DFT results

When an As atom occupying a Ge lattice site (site 4 of 4) in Sn3Si3C2Ge4 in Pmm2 (with 25% arsenic) is calculated with PBEsol, the density of states N(E) averaged over approximately E_F ± 0.4 eV is 0.275 states/eV per atom.
We ran PBE+rVV10L on a Sc atom occupying a Nb lattice site in niobium tungsten sulfide NbWS4 in P-6m2 (1 in every 4 substituted) (remark: doubtful: the average over energy may be far from the value at the Fermi level itself, and can even change the other way) and found that its density of states N(E) averaged over approximately E_F ± 0.4 eV is 0.278 states/eV per atom.
When the magnesium ruthenium oxide MgRuO3 in R3c is calculated with r2SCAN, the density of states N(E) averaged over approximately E_F ± 0.4 eV is 0.312 states/eV per atom, the spin polarization P close to the Fermi level is -94.00 % and the highest spin magnetic moment among all atomic sites is 1.145 μB.
When WMoCuAl5 intermetallic in P4/mmm is calculated with PBEsol, the density of states N(E) averaged over approximately E_F ± 0.4 eV is 0.167 states/eV per atom.
We ran SCAN on the cobalt nickel silicide Co3NiSi8 in Pm-3m and found that its density of states N(E) averaged over approximately E_F ± 0.4 eV is 0.266 states/eV per atom.
When AlInAsSb in R3m is calculated with PBE, the density of states N(E) averaged over approximately E_F ± 0.4 eV is 0.449 states/eV per atom.
We ran PBEsol on a S atom occupying a C lattice site (next to 2 Mo, 1 V and 3 W) in MoW2V2C3N2 in Cm (with 16.7% sulfur) and found that its density of states N(E) averaged over approximately E_F ± 0.4 eV is 0.242 states/eV per atom.
We ran LDA on an Au atom occupying an Ag lattice site (9-fold site) in MgYAg intermetallic in P31m (1 in every 9 substituted) and found that its density of states N(E) averaged over approximately E_F ± 0.4 eV is 0.857 states/eV per atom.
When the tin silicide Sn3Si in P1 is calculated with r2SCAN, the density of states N(E) averaged over approximately E_F ± 0.4 eV is 0.170 states/eV per atom.
We ran rev-vdW-DF2 on an Ag atom occupying a Pt lattice site in Pt3TeSe5 in P31m (1 in every 9 substituted) and found that its density of states N(E) averaged over approximately E_F ± 0.4 eV is 0.338 states/eV per atom.
When AgCuNiSn in Pmm2 is calculated with LDA, the density of states N(E) averaged over approximately E_F ± 0.4 eV is 0.438 states/eV per atom.
When HgIn intermetallic in R-3m is calculated with PBE, the density of states N(E) averaged over approximately E_F ± 0.4 eV is 0.446 states/eV per atom.
When RuZrSrBaO6 in Cm is calculated with PBE, the density of states N(E) averaged over approximately E_F ± 0.4 eV is 0.208 states/eV per atom, the spin polarization P close to the Fermi level is -45.11 %, the highest spin magnetic moment among all atomic sites is 1.406 μB and the mixing energy relative to Ba2ZrRuO6 and Sr2ZrRuO6 in the C2/m structure is 5.668 meV atom⁻¹.
When full-Heusler Pd2LiGe is calculated with LAK, the density of states N(E) averaged over approximately E_F ± 0.4 eV is 0.431 states/eV per atom.
We ran PBE on a neutral O vacancy defect (6-fold site) in strontium titanium niobium oxide Sr2TiNbO6 in I4/m (cell size N_atoms = 30) (remark: doubtful: the average over energy may be far from the value at the Fermi level itself, and can even change the other way) and found that its density of states N(E) averaged over approximately E_F ± 0.4 eV is 0.296 states/eV per atom.
When neutral H in an interstitial position in platinum (Pt) in Fm-3m (cell size N_atoms = 27) is calculated with LDA (remark: doubtful), the density of states N(E) averaged over approximately E_F ± 0.4 eV is 1.440 states/eV per atom.
When SiPb in P63mc is calculated with PBE, the density of states N(E) averaged over approximately E_F ± 0.4 eV is 0.133 states/eV per atom.
When ullmannite-type NiSbSe is calculated with WC, the density of states N(E) averaged over approximately E_F ± 0.4 eV is 0.451 states/eV per atom.
We ran PBEsol on a neutral In antisite on the Au site in LiAuCuIn intermetallic in F-43m (cell size N_atoms = 32) and found that its density of states N(E) averaged over approximately E_F ± 0.4 eV is 0.269 states/eV per atom.
We ran optB88-vdW on a neutral N interstitial in Ta6C2N in P312 (27-atom cell) and found that its density of states N(E) averaged over approximately E_F ± 0.4 eV is 0.379 states/eV per atom.
When the hafnium titanium nitride HfTi3N4 in Pmmm is calculated with PW91, the density of states N(E) averaged over approximately E_F ± 0.4 eV is 0.386 states/eV per atom.
We ran PBEsol on a 2D sheet of RhIr3As4I4 and found that its density of states N(E) averaged over approximately E_F ± 0.4 eV is 0.580 states/eV per atom.
When Co2NiFe in P4/mmm is calculated with LDA, the density of states N(E) averaged over approximately E_F ± 0.4 eV is 0.950 states/eV per atom, the spin polarization P close to the Fermi level is -62.14 % and the highest spin magnetic moment among all atomic sites is 2.795 μB.
We ran PBEsol on Ge3Si2C in P3m1 and found that its density of states N(E) averaged over approximately E_F ± 0.4 eV is 0.155 states/eV per atom.